Calculated properties

When substitutional Te on the S site in greenockite (cadmium(II) sulfide) (growth conditions chosen to minimise the dopant's formation energy, chemical potentials of 0 eV (Te) and -0.54 eV (S) referenced to the elements) is calculated with r2SCAN+rVV10 with HSE06 band edges (remark: the defect may not keep this charge in a larger cell; not checked against measurements), the energy of formation for net charge +1 with the electron chemical potential at the VBM is 0.38 eV.